DFT results

PBE gives a nanosheet of InSSbTe2 (remark: doubtful) an ionization energy of 5.28 eV.

LDA predicts that HI2Rb3 [P4/mmm] has a direction-averaged hole mass mh (harmonic mean) of 2.678 m0.

PBEsol predicts that Bi2FeO6Ru [R3] has a mean density of states in a window of roughly ±0.2 eV centred on EF of 0.657 states/eV per atom, a spin polarization near the Fermi level of 40.80 % and a maximum spin magnetic moment on a single atom of 3.470 μB.

PBE gives AlGa2In2N5 [C2221] (uniaxially strained by +1% along [010]) an electron effective mass m* of 0.10 m0.